Simulation summary

With SOGGA11, we obtain for tetragonal Ba₄Sn₃O₁₀ (space group No. 139) a computed minimum direct band gap of 2.335 eV.
With vdW-DF-cx, we obtain for tetragonal PtPd₃Co₄ (space group No. 139) a net magnetic moment μ of 1.10 μB per atom.
With r2SCAN meta-GGA, we obtain for monoclinic Mg₆Zn₃HgS₂Te₈ (space group No. 8) an atomic volume of 30.2 Å³ per atom.
Calculations on rhombohedral IrCo₄NiGa₂ (space group No. 166) with DFT (PBEsol) yield a formation energy from the elements of -0.07 eV/atom.
Calculations on cubic ScNiLiAl (space group No. 216) with MACE-MPA-0 (machine-learned potential) yield a vL (polycrystal) of 6.391 km s⁻¹, a S-wave velocity of the polycrystalline material of 3.849 km s⁻¹ and a Debye temperature ΘD from the average sound velocity of 515.9 K.
With rMS-RPBEl, we obtain for rhombohedral Zr₂Ta₃Cr (space group No. 166) (+2.4% uniaxial strain along [1-100]) an atomic volume of 18.9 Å³ per atom.
With HSE06 hybrid DFT, we obtain for rhombohedral Ba₂BiTaO₆ (at 2 GPa) an a-axis lattice constant of 6.054 Å, a cell parameter along the c axis of 14.61 Å, a density of 8.171 g/cm^3, an average nearest-neighbor distance ⟨dNN⟩ of 2.163 Å, a shortest bond length from O to its first coordination sphere of 1.988 Å and a distance from oxygen to the furthest atom in its first coordination sphere of 1.988 Å.
With BLYP, we obtain for tetragonal LiAuAl₂Se₄ (space group No. 121) a compression modulus of 43 GPa.